First-principles data

transition-state theory on optB88-vdW//r2SCAN+rVV10 gives the reaction MoO2(acac)* + H2 → MoHO2* + Hacac on amorphous MoO3 with 4.1 OH per nm² (a model of molybdenum's native oxide), carrying the product of O-H* + MoO2(acac)2 → O-MoO2(acac)* + Hacac (1.46 nm² cell, gas at 10 Pa) (remark: not checked against measurements; from a constrained structure, not a true saddle; one patch of a glass that a learned potential made; the precursor's own reaction is doubtful; with estimated vibrations) a k$_{B}$ T² d ln k/dT for the reaction from the adsorbed state at 250 °C of 1.49 eV, a log10[k(250 °C)/s⁻¹] for the adsorbed precursor state reacting of -3.1 and a log10 of the reaction probability at 250 °C of -19.1.